| compound | symmetry | theory | result |
|---|---|---|---|
| Sr2MnPdO6 | No. 148 | r2SCAN+U | band gap pressure coefficient 9.0 meV/GPa; theoretical band-gap deformation potential dE_g/d ln V -1.47 eV; theoretical rate of change of the minimum vertical gap with the natural logarithm of volume -1.50 eV; d ln M/d ln V 0.99; bulk modulus B 164 GPa |
| BaNiSc2S4 | No. 63 | r²SCAN | band gap pressure coefficient -23.5 meV/GPa; theoretical band-gap deformation potential dE_g/d ln V 1.93 eV; theoretical rate of change of the minimum vertical gap with the natural logarithm of volume 1.04 eV; bulk modulus B 82.2 GPa |
| TlSr2YCu2O7 | P4/mmm | r²SCAN | band gap pressure coefficient 0.7 meV/GPa; theoretical band-gap deformation potential dE_g/d ln V -0.10 eV; theoretical rate of change of the minimum vertical gap with the natural logarithm of volume -1.03 eV; d ln M/d ln V 0.30; bulk modulus B 130 GPa |
| Ag2CdSnS4 | I-42m | r2SCAN+rVV10 | band gap pressure coefficient 19.0 meV/GPa; theoretical band-gap deformation potential dE_g/d ln V -1.16 eV; theoretical rate of change of the minimum vertical gap with the natural logarithm of volume -1.16 eV; bulk modulus B 61.2 GPa |
| Mn2SnF6 | No. 162 | r2SCAN+U | band gap pressure coefficient -64.2 meV/GPa; theoretical band-gap deformation potential dE_g/d ln V 3.91 eV; d ln M/d ln V 0.00; bulk modulus B 61.0 GPa |
| Li4PbPdO6 | No. 5 | r²SCAN | band gap pressure coefficient -7.8 meV/GPa; theoretical band-gap deformation potential dE_g/d ln V 0.69 eV; theoretical rate of change of the minimum vertical gap with the natural logarithm of volume -0.26 eV; bulk modulus B 87.7 GPa |
| Ca3Fe4P4 | No. 217 | r²SCAN | band gap pressure coefficient 18.6 meV/GPa; theoretical band-gap deformation potential dE_g/d ln V -1.36 eV; theoretical rate of change of the minimum vertical gap with the natural logarithm of volume -0.59 eV; d ln M/d ln V 1.60; bulk modulus B 72.7 GPa |
| Ba6Sc2Al4O15 | No. 13 | r²SCAN | band gap pressure coefficient 15.7 meV/GPa; theoretical band-gap deformation potential dE_g/d ln V -1.65 eV; theoretical rate of change of the minimum vertical gap with the natural logarithm of volume -1.85 eV; bulk modulus B 105 GPa |